First-principles data

Compound & Case & Functional & r(O···H) of the scissile bond in the transition structure [angstrom] & d_TS(H-F), forming bond [angstrom] & Imaginary frequency of the transition state (magnitude, rigid slab) [1/cm] & Total net Bader charge of the adsorbed species in the TS geometry [e] & Zero-point energy contribution to the forward activation barrier [eV] \\
\hline
HCOOH* + F* → HCOO* + HF* on Mo(321) predosed to 10.8 F per nm² & slab area 1.11 × 10⁻¹⁴ cm² per cell & rev-vdW-DF2 & 1.15 & 1.25 & 386 & -1.04 & -0.14 \\